Calculated properties

At the rev-vdW-DF2 level, SO3 in P21/c, no. 14 (+2.25% shear strain between [001] and [010]) shows a conduction-band effective mass of 0.82 m_0. At the r2SCAN+D3(BJ) level, C4H3Cl2NS in P21/c (at 1.5 GPa) shows a conduction-band effective mass of 1.56 m_0. According to rVV10, C14H12F12I2N2 in P-1, no. 2 (at 6 GPa) (remark: doubtful) has a conduction-band effective mass of 4.56 m_0. According to DFT (r2SCAN), Sn2MgCaO6 in Pmn21, no. 31 has a conduction-band effective mass of 0.34 m_0. At the DFT (r2SCAN) level, Ti4Bi2NaCsO12 in Amm2, no. 38 (remark: doubtful) shows a conduction-band effective mass of 1.25 m_0. At the DFT (r2SCAN) level, InSbF6 in C2/m (+3% uniaxial strain along [100]) (remark: doubtful) shows a conduction-band effective mass of 0.58 m_0. At the rVV10 level, C18H10Cl2 in P-1, no. 2 (at 2 GPa) (remark: doubtful: two programs disagree under rVV10) shows a conduction-band effective mass of 5.05 m_0. At the DFT (r2SCAN) level, TlAuS2 in Cmcm shows a conduction-band effective mass of 0.40 m_0. According to DFT (r2SCAN), calcite-type FeBO3 (+2% uniaxial strain along [0001]) (remark: doubtful) has a conduction-band effective mass of 3.66 m_0. According to TASK, PbTaNbV2O11 in R3m has a conduction-band effective mass of 1.03 m_0. According to DFT-LDA, SiSn in P3m1, no. 156 (remark: doubtful) has a conduction-band effective mass of 0.24 m_0. According to mTASK, C4H9N7 in P21/m, no. 11 (remark: doubtful) has a conduction-band effective mass of 3.44 m_0. At the HSE06+D3 level, CBr4 in I-42m, no. 121 (at 1 GPa) shows a conduction-band effective mass of 1.14 m_0. According to DFT (r2SCAN), Ba3HfMn2O9 in P3m1 (remark: doubtful) has a conduction-band effective mass of 0.60 m_0. At the DFT (r2SCAN) level, NaScRuH6 in F-43m (on the lattice of NaLaRuH6) shows a conduction-band effective mass of 1.24 m_0. According to DFT-LDA, Ge2H2Cl4 in P21/c has a conduction-band effective mass of 1.33 m_0.